DFT results

Within EAM (force field), PtCoFe2 (Pmm2, orthorhombic) (biaxially strained by +0.8% in the (001) plane) (remark: doubtful: it relaxed to a cell whose proportions differ from the given one's by over 8%) is found to have a strain energy E_s of 0.917 meV atom⁻¹ and an average in-plane normal stress (+ tensile, − compressive) of 1.574 GPa.